Simulation summary

formula	symmetry	method	remark	PtNiAl3–PtTiAl3 mixing energy (P3m1 endmembers as reference) [meV per atom]
Pt3Ti2NiAl9	R3	WC	doubtful: it includes the strain energy of another functional's geometry	54.35